Calculated properties

Compound  Method  Result
V3B2(100) on top of Ba2Nb5O9(001)  r2SCAN+rVV10  work of separation (WoS) 3.18 J/m^2; shortest film–substrate distance 1.92 Å; ΔΦ (V3B2 relative to Ba2Nb5O9) 0.592 eV
F-43m TiNiSn(100) on Ima2 Sr2In2O5(100)  r2SCAN+rVV10  shortest film–substrate distance 1.78 Å
NiAl(110) in contact with Al-ended Ti2AlN(0001)  r2SCAN+rVV10  interfacial cleavage energy 3.00 J/m^2; W_ad (capped at 2γ_metal) 3.00 J/m^2; contact angle θ 59.8 °; equilibrium interface separation d_eq 2.03 Å
Pd(111) in contact with Sr-ended SrSnO3(010)  r2SCAN+rVV10  equilibrium interface separation d_eq 2.38 Å